First-principles data

| compound | space group | case | theory | remark | ⟨d⟩ from the Ca site to its 12 NNs [Å] |
|---|---|---|---|---|---|
| CaHfPb2O6 | P4mm | on the lattice of BaHfPb2O6 | HSE06 | doubtful: two programs disagree under PBEsol | 2.950 |
| Ca2BiSbO6 | C2/m | - | PBEsol | - | 2.926 |